Computed values

When the (010) face of TiTaAl$_{4}$ (space group Amm2) (slab thickness = 3.9 Å) is calculated with LDA, the work function is 4.4 eV.
When the (100) face of RuAl$_{2}$ (space group I4/mmm) (slab thickness = 7.9 Å) is calculated with HSE06, the work function is 4.3 eV.
We ran rev-vdW-DF2 on the (010) face of CoNiSi$_{2}$ (space group Pmc2$_{1}$) (slab thickness = 11.5 Å) and found that its work function is 4.5 eV.
When the (11$\bar{2}$0) face of O3-LiMoO$_{2}$ (slab thickness = 4.1 Å) is calculated with PBEsol, the work function is 3.0 eV.
When a film with its surfaces parallel to the (101) planes of CuO (copper monoxide) (thickness ≈ 8 Å) is calculated with PBE+D3(BJ), the work function is 5.5 eV.
We ran PBEsol on the (100) surface of SrCuMnAs2 (space group I-4m2) (6.0 Å film) and found that its work function is 3.9 eV.
We ran PBE on a mercury-for-indium substitution in a sheet of InGa$_{3}$Se$_{4}$ (1 in every 4 substituted) (remark: doubtful) and found that its work function is 5.4 eV.
We ran PBE+D3(BJ) on an ultrathin sheet of Zr$_{2}$TiSSe$_{5}$ (space group Cm) (2-layer-thick film) and found that its work function is 5.4 eV.
When the (110) face of CsCl-type MnRh (slab thickness = 16.9 Å) is calculated with PW91, the work function is 4.3 eV.
We ran PBE on the (110) face of CsCl-type MgRh (slab thickness = 10.9 Å) and found that its work function is 4.3 eV.
We ran revPBE on a (0001) film of Co (about 14 Å thick) and found that its work function is 4.8 eV.
When the (100) face of tetragonal tin monophosphide (slab thickness = 5.8 Å) is calculated with PBE, the work function is 4.8 eV.